r2SCAN+rVV10 with HSE06 band edges gives Ba2CaWO6 (101) [I4/m] on top of Sb2Te3 (0001) [R-3m] a valence band step from Sb2Te3 to Ba2CaWO6 of -0.151 eV and a conduction band step from Sb2Te3 to Ba2CaWO6 of 3.88 eV.
r2SCAN+rVV10 with HSE06 band edges gives SrP (10-10) [P-62m] on top of Rb2HgO2 (001) [I4/mmm] a valence band step from Rb2HgO2 to SrP of 3.07 eV and a conduction band step from Rb2HgO2 to SrP of 0.808 eV.
r2SCAN+rVV10 with HSE06 band edges predicts that Cmcm Sr2Ta2O7(010) on P-4m2 InGaAs2(100) [zincblende (110)] has a valence band step from InGaAs2 to Sr2Ta2O7 of -3.93 eV and a conduction band step from InGaAs2 to Sr2Ta2O7 of -0.130 eV.
r2SCAN+rVV10 with HSE06 band edges predicts that Pnma LaGaO3(001) on F-43m ZnS(110) has a valence band step from ZnS to LaGaO3 of -1.81 eV and a conduction band step from ZnS to LaGaO3 of 0.287 eV.